Rb2MnBr4 (Fmmm), -2% uniaxial strain along [001] by DFT (r2SCAN) -> maximum first-shell bond length around bromine 2.681 Å, mean lateral strain ε_lat 0.587 %